Computed values

Ir$_{2}$ScZn (P4/mmm, tetragonal); r²SCAN; absorption cross section per particle volume (C$_{abs}$/V) for a small sphere immersed in water, 400 to 700 nm 16 μm²/μm³; absorption cross section per particle volume (C$_{abs}$/V) for a small sphere immersed in water, 700 to 1350 nm 7.4 μm²/μm³
AuBa$_{2}$Bi$_{4}$Pd$_{3}$ (P$\bar{4}$m2, tetragonal); r²SCAN+rVV10; absorption cross section per particle volume (C$_{abs}$/V) for a small sphere immersed in water, 400 to 700 nm 24 μm²/μm³; absorption cross section per particle volume (C$_{abs}$/V) for a small sphere immersed in water, 700 to 1350 nm 7.9 μm²/μm³
AuSb2As (Pmm2); r²SCAN; absorption cross section per particle volume (C$_{abs}$/V) for a small sphere immersed in water, 400 to 700 nm 7.0 μm²/μm³; absorption cross section per particle volume (C$_{abs}$/V) for a small sphere immersed in water, 700 to 1350 nm 2.5 μm²/μm³
Au5InSi (P4/mmm); r²SCAN; absorption cross section per particle volume (C$_{abs}$/V) for a small sphere immersed in water, 400 to 700 nm 20 μm²/μm³; absorption cross section per particle volume (C$_{abs}$/V) for a small sphere immersed in water, 700 to 1350 nm 3.2 μm²/μm³